rearranged bare-surface C54-TiSi<sub>2</sub>(001) with 11.5 I atoms per nm² adsorbed (1.57 nm² supercell) was studied in r²SCAN+rVV10 (remark: a rebuilt layer, which a real surface needn't reach), where its vacuum level relative to the Fermi level equals 5.25 eV and its change in work function from the unmodified surface equals 0.75 eV.
initially bare ZrN(100), after adsorbing 7.2 Br per nm² (0.84 nm² cell) was studied in rev-vdW-DF2//r²SCAN+rVV10, where its vacuum level relative to the Fermi level equals 5.56 eV and its change in work function from the unmodified surface equals 2.84 eV.